Formula & System & Functional & Remark & O 1s binding energy shift in the initial-state approximation, relative to the O mean in the pristine film [eV] & O 1s binding energy shift without final-state effects, relative to the same atom in the absence of the defect [eV] \\
\hline
amorphous InGaZnO4 cooled from the melt at 3 K/ps & O atom (bonded to 1 In, 1 Ga and 2 Zn; 3.71 Å from the defect) at interstitial H (charge +1; as a hydroxyl; nearest metals Ga at 2.3 Å, Ga at 2.6 Å, In at 2.8 Å, In at 3.1 Å and In at 3.1 Å) & r²SCAN & not checked against measurements; a learned potential made the glass; without the cell's charged background, about 0.2 eV higher per unit of positive charge; with the core hole its sign may differ & -0.59 & 0.03 \\